HSE06 run on Ba2SrMg2Cu2P4 in P-3m1 finished: calculated direct gap Eg^dir = 1.48 eV, calculated band-gap energy (incl. SOC) = 0.79 eV, ρ = 4.27 g cm⁻³, formation energy with respect to competing phases = 8 meV/atom
HSE06 run on Ba3Pb2TiO9 in P-3m1 finished: calculated direct gap Eg^dir = 2.22 eV, calculated band-gap energy (incl. SOC) = 2.15 eV, ρ = 7.79 g cm⁻³, formation energy with respect to competing phases = 12 meV/atom